formula	case	theory	remark	quadrupole coupling C_Q of ⁶⁷Zn [MHz]
non-crystalline In-Zn oxide of metal composition In:Zn = 1:5	Zn atom (bonded to 5 O; 2.33 Å from the defect) at interstitial H (charge +1; as a hydroxyl; nearest metals Zn at 2.2 Å, Zn at 2.3 Å, Zn at 2.5 Å, Zn at 2.8 Å and Zn at 2.9 Å)	LAK on r2SCAN geometries	such values missed their lab check; a learned potential made the glass	22.6
non-crystalline In-Zn oxide of metal composition In:Zn = 1:3	Zn atom (bonded to 4 O at 1.90 to 2.13 Å), defect-free, quenched sample 5	r2SCAN with semicore states	such values missed their lab check; a learned potential made the glass	25.6